Calculated properties

Si, Cu at a substitutional site, charge 0, spin 1/2, about Cs symmetry, nucleus: Si with 4 Si at 2.34 to 2.36 Å, 2.34 Å from the atom with the most spin, mean of 2 alike; r²SCAN on HSE06 geometries (remark: not the lowest state that a search found; not HSE06's ground state; may be spin-contaminated; sensitive to the k-mesh; the isotropic part lacks core polarization); isotropic part of the ²⁹Si hyperfine tensor -12.0 MHz; A<sub>dip</sub>(²⁹Si) (A∥ = A<sub>iso</sub> + 2A_dip) -4.13 MHz
gas-phase reaction GeCl3(NMe2) → GeCl3 + NMe2; a collision-limit estimate on ωB97M-V//PBE0-D3(BJ) (remark: not checked against measurements); log10 k<sub>∞</sub> (s⁻¹), upper bound, 200 °C -13.1; log10 k<sub>∞</sub> (s⁻¹), upper bound, 300 °C -7.4; log10 k<sub>∞</sub> (s⁻¹), upper bound, 400 °C -3.4
amorphous HfO2 on amorphous Al2O3, Hf atom (bonded to 6 O at 2.08 to 2.76 Å and 1 Al at 3.09 Å; 2.1 Å from the defect's centre; 0.4 Å into the amorphous HfO2 from the interface) at an O vacancy (charge -2; 0.5 Å into the amorphous Al2O3 from the interface) in a stack; HSE06 ΔSCF (remark: atoms' shifts narrowly missed their lab check; one small model of the interface; the frozen core made Hf's shifts 21% too large in test molecules); E<sub>B</sub>(Hf 4f, with defect) − E<sub>B</sub>(Hf 4f, same atom without defect) -2.11 eV
rutile TiO<sub>2</sub> with 1 Ti replaced by Sr and 2 O by F in a supercell of 16 formula units, most stable ordering identified (P1), optimized at zero stress, undistorted rutile axes labeled so that a ≤ b; DFT (PBEsol) (remark: not checked against measurements; the rutile cell can't hold a distortion that may lower it); cell length a 4.642 Å; length of lattice vector b 4.649 Å; c 2.999 Å; volume per formula unit 32.36 Å3; maximum deviation from 90° of the angles between lattice vectors 0.9 degrees
gaseous AlH3(OH2)⁻, doublet, in loosely held pieces, anion of: aquatrihydridoaluminium; ωB97X-D3(BJ) (remark: the ion is at best metastable); minimum Al-H distance 1.630 Å; distance between the aluminum and oxygen atoms 3.514 Å
an antiparallel bilayer of SnSe2 sliding from AbC AcB to AbC BaC stacking, at +2% biaxial strain, sites lettered from the bottom, anions in capitals; optB86b-vdW (remark: not checked against measurements); lattice parameter fixed to that of the isolated monolayer at the same strain 3.908 Å; change in electrostatic potential difference across the slab (vacuum above minus vacuum below) -73.5 mV; reversible 2D polarisation P<sub>⊥</sub> (half the absolute change in perpendicular dipole moment per unit area) 0.325 pC/m; 2D elastic coefficient C11 for an individual layer 53.3 N/m; 2D elastic coefficient C12 for an individual layer 11.4 N/m
InGaZnO<sub>4</sub> in a low-density amorphous state at 5.24 g/cm³, O atom (bonded to 1 In and 3 Zn at 1.93 to 2.21 Å), pristine structure from quench run 1; DFT (r2SCAN) (remark: such values missed their lab check; a learned potential made the glass); oxygen-17 quadrupolar coupling C_Q 1.98 MHz; quadrupole asymmetry parameter η 0.56
aqueous cleavage of the Si-O bond of Si(CH3)-O at a corner of the cage Si4O6, whose other corners bear H (a cluster model of a low-k organosilicate) by H3PO4, 3 additional explicit water molecules, 1 M etchant, associative mechanism; ωB97M-V/C-PCM//B3LYP-D4 (remark: this method missed its lab check); Gibbs free energy barrier at 25 °C (largest rise from the reactants or any preceding minimum) 78.0 kJ/mol; base-10 logarithm of the per-bond Eyring rate in s⁻¹ at 25 °C and an etchant concentration of 1 mol L⁻¹ -0.9